We ran HSE06@PBE on a (010)-oriented surface of alpha′-gallium(III) sulfide (No. 9) (6.6 Å film) and found that its computed smallest direct gap is 3.058 eV. Experimentally, bulk Ga2S3 (Cc) has a band gap of 2.8 eV.